Simulation summary

bare TiN (100) substrate, surface Ti atom (bonded to 5 N and H, and to C of the adsorbate; 0.1 Å below the adsorbate-free surface's top heavy atom) beside intact adsorbed (benzene)(1,3-cyclohexadiene)ruthenium, surface coverage 0.86 nm⁻² by r2SCAN on r2SCAN+rVV10 geometries (remark: partly dissociated, with a bond stretched by over 18%) -> ground-state partial charge on Ti from Bader analysis 1.83 e, Bader charge on core-ionised Ti, counting the hole's positive charge 1.45 e